Ca2VIr3 in P63/mmc was studied in r²SCAN, where its Tc with μ* = 0.10 equals 1.4 K and its Tc with μ* = 0.16 equals 0.33 K.
Within r²SCAN, Ti2GaC MAX phase in P6_3/mmc is found to have a Tc with μ* = 0.10 of 0.00 K and a Tc with μ* = 0.16 of 0.00 K.
Within PBEsol with spin–orbit coupling, LaSn2 in Cmmm is found to have a Tc with μ* = 0.10 of 1.4 K and a Tc with μ* = 0.16 of 0.46 K.
BaAuGa in P2_13 was studied in PBEsol with spin–orbit coupling, where its Tc with μ* = 0.10 equals 0.00 K and its Tc with μ* = 0.16 equals 0.00 K.
Within PBEsol with spin–orbit coupling, TaW3 in Immm is found to have a Tc with μ* = 0.10 of 0.00 K and a Tc with μ* = 0.16 of 0.00 K.
SrAu2 in Imma was studied in r²SCAN, where its Tc with μ* = 0.10 equals 0.00 K and its Tc with μ* = 0.16 equals 0.00 K.
Within PBEsol with spin–orbit coupling, PdPt2Sn4 in R-3m is found to have a Tc with μ* = 0.10 of 0.25 K and a Tc with μ* = 0.16 of 0.00 K.
Within r²SCAN, CaZn in Cmcm is found to have a Tc with μ* = 0.10 of 0.53 K and a Tc with μ* = 0.16 of 0.00 K.
CsRu2As2 in I4/mmm was studied in r²SCAN, where its Tc with μ* = 0.10 equals 0.00 K and its Tc with μ* = 0.16 equals 0.00 K.
Y4SiSe2S in P2/m was studied in r²SCAN, where its Tc with μ* = 0.10 equals 0.10 K and its Tc with μ* = 0.16 equals 0.00 K.
tetragonal TaNi3 was studied in PBEsol with spin–orbit coupling, where its Tc with μ* = 0.10 equals 0.00 K and its Tc with μ* = 0.16 equals 0.00 K.
MgPd6Bi in P4/mmm was studied in r²SCAN, where its Tc with μ* = 0.10 equals 0.00 K and its Tc with μ* = 0.16 equals 0.00 K.
cubic Laves phase LuAl2 in Fd-3m was studied in r²SCAN, where its Tc with μ* = 0.10 equals 0.32 K and its Tc with μ* = 0.16 equals 0.00 K.
Ti2Nb2C3 in C2/m was studied in r²SCAN, where its Tc with μ* = 0.10 equals 0.28 K and its Tc with μ* = 0.16 equals 0.00 K.
Within r²SCAN, Ca2RhAgN in P4/mmm is found to have a Tc with μ* = 0.10 of 0.00 K and a Tc with μ* = 0.16 of 0.00 K.
Pd5HgAs in P4/mmm was studied in r²SCAN, where its Tc with μ* = 0.10 equals 0.00 K and its Tc with μ* = 0.16 equals 0.00 K.
CoTe2 in P-3m1 was studied in r²SCAN, where its Tc with μ* = 0.10 equals 1.3 K and its Tc with μ* = 0.16 equals 0.37 K.
CrB-type yttrium monosilicide was studied in r²SCAN, where its Tc with μ* = 0.10 equals 0.00 K and its Tc with μ* = 0.16 equals 0.00 K.
ZrNbB4 in P6/mmm was studied in r²SCAN, where its Tc with μ* = 0.10 equals 1.1 K and its Tc with μ* = 0.16 equals 0.00 K.
Within r²SCAN, RhAs in Pnma is found to have a Tc with μ* = 0.10 of 1.1 K and a Tc with μ* = 0.16 of 0.22 K.
Within r²SCAN, Ca2Pt3ZnSi4 in P-4m2 is found to have a Tc with μ* = 0.10 of 2.3 K and a Tc with μ* = 0.16 of 0.85 K.
IrSn2 in Fm-3m was studied in r²SCAN, where its Tc with μ* = 0.10 equals 1.2 K and its Tc with μ* = 0.16 equals 0.30 K.
Within r²SCAN, lithium superoxide in Immm is found to have a Tc with μ* = 0.10 of 5.4 K and a Tc with μ* = 0.16 of 2.4 K.
BaZn2Sn2 in P4/nmm was studied in PBEsol with spin–orbit coupling, where its Tc with μ* = 0.10 equals 0.49 K and its Tc with μ* = 0.16 equals 0.00 K.